First-principles data

At the PBEsol ΔSCF on r2SCAN+rVV10 geometries level, a Si atom (in C2H9N2Si; bonded to H and 2 N, and to O of the surface) of the adsorbed product of the step O-SiH(NMe2)2* + NH3 → O-SiH(NH2)(NMe2)* + HNMe2 (earlier: SiH(NMe2)3 binds at O-H and loses NMe2 as HNMe2) on (101)-oriented α-cristobalite SiO₂ with a single-silanol surface concentration of 4.9 × 10¹⁴ cm⁻² (0.61 nm⁻² coverage) (remark: its lab check passed, but had no case like this; the product may have lower forms) shows a Si 2p3/2 BE (vs. E_vac of the adsorbate-free surface, one-point calibration to experiment) of 107.47 eV and a Si 2p3/2 chemical shift referenced to the substrate's own Si 2p3/2 line of -0.94 eV.
According to LDA, monoclinic (P21/c) Hf0.5Zr0.5O2 with Y on 9.38% of the cation sites and V on 9.38% of the cation sites (stress-free, one quasi-random Hf13Zr13Y3V3O64 cell) (remark: not checked against measurements; the polar phase is strongly distorted) has an energy relative to the polar o-phase (Pca2_1) of -17.0 meV per formula unit.
At the PBEsol level, C in fcc Cu: grain-boundary diffusion, Σ9 (221)[11̄0] symmetric tilt (remark: the same calculation in r2SCAN missed its lab check) shows an energy of substitutional C relative to the lowest-energy C configuration there of 0.68 eV and a ΔE(C_i) relative to the most stable C state there of 0.00 eV.
According to r²SCAN, an O atom (bonded to 1 In and 2 Ga; 3.17 Å from the defect) at an O vacancy (charge +2; the missing O was bonded to 1 In and 2 Ga; nearest metals In at 1.8 Å, Ga at 2.2 Å, Ga at 2.5 Å, In at 3.2 Å and Ga at 3.5 Å) in amorphous In-Ga-Zn oxide (In:Ga:Zn = 1:4:1) (remark: such values missed their lab check; a learned potential made the glass; includes a lasting rearrangement of the glass) has a ¹⁷O quadrupole coupling C_Q (eQV_zz/h) of 6.06 MHz and an electric field gradient asymmetry parameter of 0.10.
According to LAK + Landauer transport, the Mo-decorated Σ5(001) twist GB in fcc-Ir (sitting substitutionally on Ir positions, solute excess counted as 1.35 solute atoms per nm²) (remark: the same calculation in r2SCAN missed its lab check on pure metals' clean boundaries; may not be converged) has a solute-induced increase in specific grain boundary resistance of 0.060 fΩ m², a specific resistance (resistance × area) of 0.683 fΩ m², an average probability of electron reflection of 57.7 % and an areal Landauer conductance of 0.8436 ×10¹⁵ S/m².
According to rev-vdW-DF2, H₂O adsorbed on Ru(101̄5) precovered with p-cymene at 0.6 molecules per nm² (1.69 nm² cell, cymene: p-cymene) (remark: this method missed its lab check on clean surfaces; the search may have missed a lower arrangement of the layer) has a ΔE_ads (negative for stable adsorption) of -0.81 eV.
At the LAK on r2SCAN geometries level, a Ga atom (bonded to 4 O at 1.82 to 1.91 Å) in amorphous indium gallium zinc oxide with an atomic ratio of In:Ga:Zn = 10:1:1 (pristine, quenched model 7) (remark: such values missed their lab check; a learned potential made the glass) shows a nuclear quadrupole coupling constant C_Q of ⁷¹Ga of 17.9 MHz.
According to LC-ωPBE-D3(BJ)/SMD//B3LYP-D4, the aqueous oxidation of the Si-H bond of SiF3-H by peracetic acid with HF (3 additional explicit water molecules, 1 M preassociated etchant, stepwise oxidation) (remark: this method missed its lab check) has a Gibbs energy of activation at 25 °C taken as the largest increase from the reactants or any preceding minimum on or off the reaction path of 89.6 kJ mol⁻¹ and a log10 of the Eyring rate constant per bond (s⁻¹) at 25 °C and 1 M preassociated etchant of -2.9.
According to r²SCAN, a fluorine dopant on a nitrogen site adjacent to a hydrogen interstitial defect in wurtzite gallium mononitride (space group P6₃mc) (total magnetization (μB): 0 for q = +3, 1 for q = +2) (remark: one charge is never the lowest (negative U); the pair isn't bound at some charges) has a mass-weighted lattice relaxation ΔQ between the +3 and +2 charge states of 3.33 amu^½ Å and a ΔR_max between charge states +3 and +2 of 0.63 angstrom.
According to r2SCAN+rVV10, the half-monolayer (2×1)-O structure on W(110), with O in threefold-coordinated hollows, after adsorbing Cl at an areal density of 7.1 × 10¹⁴ cm⁻² (1.13 nm^2 surface supercell) (remark: a rebuilt layer, which a real surface needn't reach; from a provisional projection) has a mean Cl-W ICOHP for added Cl bonded to 3 W of -2.04 eV and an average Cl–W ICOBI of added Cl atoms coordinated to 3 W of 0.29.
At the DD-r2SCAN level, a vanadium dopant on a titanium site in tetragonal strontium titanium oxide (space group I4/mcm) (total magnetization (μB): 1 for q = 0, 2 for q = -1) (remark: depends on the cell's size; may include a distortion of the host itself) shows a (−1/0) defect level above the top of the valence band of 2.65 eV and a (−1/0) defect level below the bottom of the conduction band of 1.10 eV.
At the ωB97X-D3(BJ) level, gaseous Ti(tBu)(OMe)3⁻ (doublet, anion of: (tert-butyl)trimethoxotitanium) shows a zero-point energy E_ZP of 6.587 eV.